Simulation summary

1. the reaction CoO(Me-amd)* → Co(Me-amd)* + O* on Co(0001), Me-amd: N,N'-dimethylacetamidinate: harmonic transition-state theory on rev-vdW-DF2 (remark: this method missed its lab check on barriers) log10 of the forward rate constant in s⁻¹ (200 °C) 2.5, log10 of the forward rate constant in s⁻¹ (300 °C) 4.2, log10 of the forward rate constant in s⁻¹ (400 °C) 5.4, log10 of the backward rate constant in s⁻¹ (300 °C, per site at unit coverages) 6.0
2. amorphous Al$_2$O$_3$ with 7.2×10¹⁴ OH/cm², MoCl5 adsorbed on a full inhibitor layer of bis(dimethylamino)dimethylsilane (bound by SiMe2(NMe2)2 + H* → SiC4H12N* + C2H7N; 1.8 per nm²), less one molecule per cell,, slab cell with a surface area of 1.11 nm²: r2SCAN+rVV10 (remark: one patch of a glass that a learned potential made; the slab has a lower form) shortest distance from the molecule's Cl to the surface's H 2.52 Å, shortest distance from the molecule's Mo to the surface's O 2.15 Å, height of the precursor's Mo above the undisturbed layer's top heavy atom -0.2 Å, net Bader charge of the adsorbed molecule -0.18 e
3. the reaction CH3CH2OH* + I* → CH3CH2O* + HI* on Cu(111): RPBE//rev-vdW-DF2 (remark: only an estimate, as no saddle converged) activation barrier from the separately adsorbed reactants 1.81 eV
4. gaseous IrO4⁻, triplet, anion of: iridium tetroxide: ωB97M-V//ωB97X-D3(BJ) (remark: the singlet is spin-contaminated, so the true gap is probably about twice this) electronic energy of the singlet relative to the triplet 0.20 eV